With r²SCAN, we obtain for an O atom (bonded to 1 Ga and 2 Zn; 2.63 Å from the defect) at interstitial H (charge +1; as a hydroxyl; nearest metals Ga at 2.2 Å, Zn at 2.3 Å, Zn at 2.3 Å, Zn at 2.7 Å and Zn at 2.8 Å) in amorphous indium gallium zinc oxide with an atomic ratio of In:Ga:Zn = 1:3:6 (remark: such values missed their lab check; a learned potential made the glass; includes a lasting rearrangement of the glass) a ¹⁷O quadrupole coupling constant (C_Q) of 3.56 MHz and an electric field gradient asymmetry parameter of 0.38. Calculations on an O atom (bonded to 3 In; 3.19 Å from the defect) at an O vacancy with one H 2.6 Å away (charge -1; as H on metal; the missing O was bonded to 2 In and 1 Ga; the metals nearest to the vacant site are Ga at 1.6 Å, In at 1.9 Å, In at 2.0 Å, Ga at 3.6 Å and In at 3.7 Å) in a-InGaO (In:Ga = 1:1) with HSE06 on r2SCAN geometries (remark: such values missed their lab check; a learned potential made the glass; metals trap two of the electrons, and in HSE06 such forms are almost never as stable as charge +1) yield a ¹⁷O quadrupole coupling constant (C_Q) of 6.38 MHz.